Calculated properties

Task: estimate the HSEsol result for NbAl (space group P21/m) (on the lattice of VAl).
Answer: density of states within about 0.2 eV of the Fermi energy 0.380 states/eV per atom and average band velocity magnitude at E_F 5.657 10⁵ m/s

Task: estimate the BEEF-vdW result for RbAgTiF6 (space group #149).
Answer: average volume per atom 20 Å^3/atom

Task: estimate the HSE result for MnGa2S4 (space group I-4) (remark: without LO-TO splitting).
Answer: highest optical phonon frequency at Γ 358 cm^-1

Task: estimate the r²SCAN result for Mg5CdS3Se3 (space group Pmm2).
Answer: ΔE_f -1.4 eV/atom

Task: estimate the HISS+SOC result for L12 TaRh3 (-1.2% strain applied along the [001] axis).
Answer: lowest zone-center optical phonon frequency (negative if imaginary) 131.3 cm^-1

Q: What does GFN1-xTB (tight binding) give for SnPbSi6 (space group #111)?
A: The lowest zone-center optical phonon frequency (negative if imaginary) is 39.86 cm^-1.

Q: What does GGA-PBEsol give for Sn2CGe (space group #186)?
A: The density of states within about 0.2 eV of the Fermi energy is 0.235 states/eV per atom, the shear modulus (VRH average) is 32.74 GPa, the polycrystalline Young's modulus (Hill) is 85.72 GPa, the C11 is 110.9 GPa, the C12 is 57.33 GPa and the C13 is 45.30 GPa.

Task: estimate the GW (G0W0 from HSE06) result for ScInN2 (space group #160) (+1.5% strain applied along the [0001] axis).
Answer: computed smallest direct gap 2.410 eV

Task: estimate the LAK result for MgYAuCu (space group #216).
Answer: ΔE_f -0.5 eV/atom

Task: estimate the HSE06+D3 result for thiophosphoryl fluoride (space group #31) (at p = 1.5 GPa) (remark: without LO-TO splitting).
Answer: highest optical phonon frequency at Γ 964 cm^-1

Q: What does PET-OMAD-S (machine-learned potential) give for LaZrB4 (space group #191)?
A: The average volume per atom is 12 Å^3/atom.

Task: estimate the GFN1-xTB (tight binding) result for ZrPtSSe3 (space group #6) (remark: doubtful: it relaxed to a cell whose proportions differ from the given one's by over 8%; without LO-TO splitting).
Answer: highest optical phonon frequency at Γ 364 cm^-1

Q: What does GGA-PBEsol give for quaternary Heusler CrFeCoGa (space group #216) (remark: doubtful)?
A: The average volume per atom is 12 Å^3/atom.

Q: What does r²SCAN give for W3Zn2CdGa6 (space group Fmmm)?
A: The ΔE_f is 0.1 eV/atom.

Task: estimate the r²SCAN result for LaCu2BiO2Te2 (space group P4mm).
Answer: average volume per atom 20 Å^3/atom

Q: What does PET-OMAD-S (machine-learned potential) give for pyrite-type PtBi2 (space group Pa-3) (remark: without LO-TO splitting)?
A: The highest optical phonon frequency at Γ is 141 cm^-1.

Task: estimate the r²SCAN result for BeHg3S4 (space group #121) (+0.5% equibiaxial strain in (001)).
Answer: elastic strain energy 0.226 meV atom⁻¹ and mean in-plane stress (negative in compression) 0.321 GPa

Q: What does GGA-PBEsol give for AlGaSb2O8 (space group #3) (+0.5% equibiaxial strain in (001))?
A: The static k value is 13.

Q: What does PET-MAD-S 1.6 (machine-learned potential) give for Ge4SSeTe2 (space group #160) (at p = 6 GPa)?
A: The average volume per atom is 22 Å^3/atom.

Task: estimate the r2SCAN+rVV10 result for Mo2TeSe3 (space group #12).
Answer: directionally averaged hole effective mass (harmonic mean) 1.172 m0

Task: estimate the GGA-PBEsol result for V3Ru (space group Immm).
Answer: lowest zone-center optical phonon frequency (negative if imaginary) 197.9 cm^-1

Q: What does HSE give for BeCdSSe (space group #160)?
A: The computed smallest direct gap is 2.093 eV and the directionally averaged hole effective mass (harmonic mean) is 0.411 m0.

Task: estimate the PBEsol+SOC result for Bi3Tl3Se2STe3 (space group #8).
Answer: computed smallest direct gap 0.227 eV

Q: What does PET-OMAD-S (machine-learned potential) give for Si2GeSn (space group #25)?
A: The ΔE_f is 0.1 eV/atom.